compound, space group, case, functional, remark, result
layered NbLiO2, -, "Au_Li defect, 1 in 8", PBEsol+DMFT, -, largest lasting magnetic moment of any d shell in the paramagnetic regime 0.000 μB; instantaneous d-shell moment (maximum over sites) 1.512 μB
lutetium scandium oxide LuScO3, Pnma, "(100) slab, 11.3 Å film", DFT-HSE06, -, mean distance to the closest neighbouring atom 2.065 Å; vertical distance between the film's topmost and bottommost nuclei 10.03 Å; minimum distance between any two atoms 1.967 Å
GaAl3Ni2Co2Ir4Hf4, Fmm2, -, DFT-PBEsol, -, volume 14.6 Å^3/atom
1T-NbTe2, -, -, HSE06+D3(BJ), -, electronic DOS in a window of about ±0.4 eV centered on the Fermi energy 0.508 states/eV per atom
Sr2Ca4La intermetallic, P3m1, -, DFT-r2SCAN, -, heat of formation 0.06 eV/atom
LaScPd2Ga2 intermetallic, P-3m1, "(10-10) slab, 3.8 Å film", vdW-DF, doubtful: it includes the strain energy of another functional's geometry, surface formation energy 1.24 J/m2
CuPb2 intermetallic, Fm-3m, -, DFT-PBEsol, doubtful, electronic DOS in a window of about ±0.4 eV centered on the Fermi energy 0.584 states/eV per atom
Mg6RhAg2 intermetallic, P-3m1, "O_i^× defect, 36-atom cell", PBEsol+DMFT, -, largest lasting magnetic moment of any d shell in the paramagnetic regime 0.039 μB; instantaneous d-shell moment (maximum over sites) 0.907 μB
Ga3InAs2Sb2, Cmm2, "As_Sb^× defect, 32-atom cell", DFT-HSE06, -, computed maximum bandgap in the neighbourhood of the Fermi energy 0.278 eV; computed energy gap between occupied and unoccupied states 0.278 eV
InAl3P2Sb2, Cm, -, PET-MAD-S 1.6 (machine-learned potential), -, bulk elastic modulus 60 GPa
ZnSiO3 ilmenite, -, "Pt_Zn defect, 25% Pt", DFT-HSE06, -, computed maximum bandgap in the neighbourhood of the Fermi energy 3.094 eV; computed energy gap between occupied and unoccupied states 3.094 eV; total magnetization of the cell 2 μB; highest spin magnetic moment among all atomic sites 1.318 μB
titanium iridium silicide TiIrSi, Pnma, "Li_Ti defect, 1 in 8", r²SCAN+rVV10, -, electronic DOS in a window of about ±0.4 eV centered on the Fermi energy 0.557 states/eV per atom